{"compound": "A15 Mo3Pt", "space_group": "Pm-3n", "system": "Sn substituting for Pt, 1 in 8", "method": "DFT (r2SCAN)", "DOS within ~0.4 eV of EF [states/eV per atom]": 0.902}
{"compound": "LiSbF₆(101̄0) surface", "space_group": "R3̄", "system": "4.5 Å thick layer", "method": "hybrid DFT (HSE06)", "remark": "doubtful: it includes the strain energy of another functional's geometry", "surface formation energy [J m⁻²]": 1.46}
{"compound": "Sr2AsBr", "space_group": "I41/amd", "method": "DFT (r2SCAN)", "C33 [GPa]": 41.16, "C44 [GPa]": 16.70, "Voigt-Reuss-Hill Poisson ratio ν_VRH": 0.224, "polycrystalline longitudinal sound velocity [km/s]": 3.775, "shear sound speed (polycrystalline) [km/s]": 2.253, "Debye temperature derived from elastic moduli [K]": 231.9}
{"compound": "Pd3In", "space_group": "Pm-3m", "system": "(311) surface, 3.6 Å film", "method": "r²SCAN+SOC", "DOS within ~0.2 eV of EF [states/eV per atom]": 0.784}
{"compound": "Pb₆CdSnS₈", "space_group": "P2/m", "system": "Snᵢ× center, 32-atom supercell", "method": "mTASK", "calculated width of the largest electronic gap close to EF [eV]": 0.403, "calculated ε(lowest unoccupied) − ε(highest occupied) [eV]": 0.209}
{"compound": "Mg₂MnIBr₅", "space_group": "Cm", "method": "r²SCAN+rVV10", "magnetic moment [μB/atom]": 0.56}
{"compound": "β-HfMo₂O₈", "method": "GW (G₀W₀@r²SCAN)", "calculated band gap Eg [eV]": 4.73}
{"compound": "Ir₃PtGa₄", "space_group": "P4/mmm", "system": "Ga_Ir× center (next to 8 Ga, 5 Ir and 1 Pt), 32-atom host supercell, chemical potentials taken from the elemental phases", "method": "DFT (r2SCAN)", "defect formation energy [eV]": 1.80}
{"compound": "Cs3IrF6", "space_group": "C2/m", "system": "(010) surface, 6.4 Å film", "method": "DFT-PBEsol", "calculated band gap Eg [eV]": 1.77}
{"compound": "CoPt8", "space_group": "I4/mmm", "system": "(110) surface, 5.8 Å film", "method": "hybrid DFT (HSE06)", "work function φ [eV]": 5.52}
{"compound": "Ag₄Cu", "system": "(0001) film, film thickness ~11 Å, {111}-oriented with respect to the parent cubic axes", "method": "DFT (LDA)", "DOS within ~0.2 eV of EF [states/eV per atom]": 0.280}
{"compound": "LaNi₂BiAs(100) surface", "space_group": "P4/nmm", "system": "8.8 Å thick layer", "method": "WC", "remark": "doubtful: the cells may differ in a second way, such as a distortion that only some of them made, so their differences needn't come from the stated change", "DOS within ~0.2 eV of EF [states/eV per atom]": 0.705}
{"compound": "CuSn2Sb3", "space_group": "Cc", "system": "Pb substituting for Sn (site 2 of 2), 1 in 12", "method": "DFT (r2SCAN)", "DOS within ~0.4 eV of EF [states/eV per atom]": 0.141}
{"compound": "HfSeH₂", "space_group": "R3̄m", "method": "HISS", "calculated width of the largest electronic gap close to EF [eV]": 1.638, "calculated ε(lowest unoccupied) − ε(highest occupied) [eV]": 1.638}
{"compound": "Sc₂MnGe₂(100) surface", "space_group": "P4/mbm", "system": "13.0 Å thick layer", "method": "hybrid DFT (HSE06)", "remark": "not the ground state; doubtful: it includes the strain energy of another functional's geometry", "surface formation energy [J m⁻²]": 1.56}
{"compound": "La₂SeSTe₄", "space_group": "Amm2", "system": "sheet, 1L", "method": "r²SCAN+D3(BJ)", "mean nearest-neighbour distance [angstrom]": 2.996, "thickness between the outermost atoms [angstrom]": 8.966, "a [angstrom]": 4.298}
{"compound": "wurtzite AlN", "space_group": "P6₃mc", "system": "Ir_Al center, 1 of 24 replaced", "method": "hybrid DFT (HSE06)", "remark": "doubtful: differences from other cells or methods may come from unequal k-meshes, smearings or other settings", "maximum spin magnetic moment on a single atom [Bohr magnetons]": 0.960}
{"compound": "O3-NaTiS2", "space_group": "R-3m", "system": "(11-20) surface, 13.9 Å film", "method": "DFT (r2SCAN)", "surface formation energy [J m⁻²]": 0.59}
{"compound": "Mn2IrO4", "space_group": "Cmmm", "method": "SevenNet-0 (machine-learned potential)", "GH [GPa]": 30.85, "Young's modulus (Voigt–Reuss–Hill average) [GPa]": 83.00, "Γ-point frequency of the computational cell's topmost phonon branch [1/cm]": 462.4, "Voigt-Reuss-Hill Poisson ratio ν_VRH": 0.345, "polycrystalline longitudinal sound velocity [km/s]": 4.392, "shear sound speed (polycrystalline) [km/s]": 2.136}
{"compound": "La₂AlSi(100) surface", "space_group": "P2₁/m", "system": "5.8 Å thick layer", "method": "DFT (LDA)", "DOS within ~0.2 eV of EF [states/eV per atom]": 1.330}
{"compound": "CaLaCo₄Ge₄(101) surface", "space_group": "P4/mmm", "system": "7.4 Å thick layer", "method": "DFT (r2SCAN)", "surface formation energy [J m⁻²]": 1.50}
{"compound": "Ba₂YbReO₆", "space_group": "Fm3̄m", "system": "N_O center, 1 of 24 replaced", "method": "DFT (r2SCAN)", "a [angstrom]": 8.343, "average nearest-neighbor distance at the doped site [angstrom]": 1.766, "ΔV_atom/V_atom [%]": 0.273}
{"compound": "Ti₂MnSeS₅", "space_group": "Cm", "method": "DFT (r2SCAN)", "remark": "doubtful: it includes the strain energy of another functional's geometry", "alloy formation enthalpy from the C2/m parent compounds Ti₂MnSe₆ and Ti₂MnS₆ [meV/atom]": -7.449}
{"compound": "MoReS₃Se", "space_group": "Cm", "system": "Mo_Re× center (next to 6 S), 24-atom supercell", "method": "HISS", "DOS within ~0.4 eV of EF [states/eV per atom]": 0.266}
{"compound": "Au₃Ag₃In₂(112̄0) surface", "space_group": "P3m1", "system": "4.4 Å thick layer", "method": "DFT (r2SCAN)", "remark": "doubtful", "DOS within ~0.2 eV of EF [states/eV per atom]": 0.388}
{"compound": "Zr₂Fe₃Ni", "space_group": "R3̄m", "system": "Fe_Ni× center, 24-atom supercell", "method": "DFT-PBEsol", "remark": "not the ground state; doubtful", "total magnetic moment per cell [Bohr magnetons]": 15.38}
{"compound": "MgPb₄Se₅(110) surface", "space_group": "C2/m", "system": "12.0 Å thick layer", "method": "DFT-PBEsol", "calculated lowest direct bandgap [eV]": 1.189}
{"compound": "HfGeO₄(101) surface", "space_group": "I4₁/a", "system": "8.8 Å thick layer", "method": "DFT (r2SCAN)", "IP [eV]": 6.44}
{"compound": "TlO₄Br(001) surface", "space_group": "Pnma", "system": "7.6 Å thick layer", "method": "sX-LDA", "calculated band gap Eg [eV]": 4.81}
{"compound": "Ti₅Nb₄", "space_group": "Fmmm", "method": "hybrid DFT (HSE06)", "atomic volume [Å^3/atom]": 17.4}
{"compound": "MgV₄GaC₂", "space_group": "P6̄m2", "method": "hybrid DFT (HSE06)", "remark": "doubtful: it includes the strain energy of another functional's geometry", "formation enthalpy [eV per atom]": -0.49}
{"compound": "Zr₄InN₂", "space_group": "Cmcm", "system": "V_Zr× center (3-fold site), 28-atom supercell", "method": "DFT (r2SCAN)", "DOS within ~0.4 eV of EF [states/eV per atom]": 0.384}